First-principles data

According to PBEsol, Al2InScN4 (C2/m) (+1.6% isotropic strain within the (100) plane) has an energy relative to the unstrained cell of 7.994 meV/atom and a mean in-plane stress, positive in tension of 7.938 GPa.
At the HSE06+D3(BJ) level, I8Br3Cl (P1) shows a bulk modulus of 10 GPa.
According to HSE06, Al2GaN2As (P3m1) has a volume of 13.8 Å³/atom.
According to MACE-MPA-0 (machine-learned potential), PdNi5Mg3Sb3 (Imm2) has a bulk modulus of 108 GPa.
According to optPBE-vdW, CsCl-type rhodium aluminide (remark: without LO-TO splitting) has a highest zone-center phonon of 268 cm-1.
At the HSE06 level, GaIn2Te3 (P-3m1) (-1% isotropic strain within the (0001) plane) shows a computed band gap of 0.00 eV.
According to LDA, ScCsS2 (P-3m1) (remark: without LO-TO splitting) has a highest zone-center phonon of 331 cm-1.
At the AM05 level, Cd3Zn2S3Se2 (R3m) (remark: doubtful: it includes the strain energy of another functional's geometry) shows a formation energy of -0.58 eV/atom.
At the HSE06 level, Na2CdGeS4 (I-4) shows a formation energy of -0.90 eV/atom.
At the PBEsol level, HfTa3Nb2Au2 (I4mm) shows a volume of 17.8 Å³/atom.
At the PET-OMat-S (machine-learned potential) level, GaAlTe2 (Pnma) shows a lowest optical phonon at the zone centre (negative if imaginary) of 20.19 cm⁻¹, a mean lattice thermal conductivity at 300 K of 0.700 W/(m K) and a mean lattice thermal conductivity at 300 K with a single isotope of each element of 0.703 W/(m K).
At the r2SCAN level, SnPdLa (P-62m) (+4.5% axial strain along [11-20] at fixed cross-section) (remark: without LO-TO splitting) shows a highest zone-center phonon of 155 cm-1.
At the PET-MAD-S 1.6 (machine-learned potential) level, vanadium aluminum carbide MAX phase (-3% axial strain along [11-20] at fixed cross-section) shows an energy relative to the unstrained cell of 11.74 meV/atom and a uniaxial stress, positive in tension of -11.00 GPa.
At the SevenNet-l3i5 (machine-learned potential) level, Mo4TaNb2 (R3m) shows a lowest optical phonon at the zone centre (negative if imaginary) of 101.6 cm⁻¹.
At the LDA level, CoRuTa (P6_3/mmc) shows a computed band gap of 0.00 eV.
According to r2SCAN, BiVO5 (C2/c) (-0.75% isotropic strain within the (001) plane) has an energy relative to the unstrained cell of 0.466 meV/atom and a mean in-plane stress, positive in tension of -0.633 GPa.